Computed values

With r²SCAN+D3(BJ)-ATM, we obtain for ScGaZnO4 [R3m] (+1.5% biaxial strain in the (0001) plane, other dimensions held) a mean electronic dielectric constant ε∞ of 4.079, an orientationally averaged refractive index in the long-wavelength limit of 2.019 and a ne − no of -0.030. Calculations on TiRuGa [Imma] with PET-OMat-S (machine-learned potential) (remark: without LO-TO splitting) yield a highest-frequency Γ mode without LO–TO splitting of 372 cm^-1.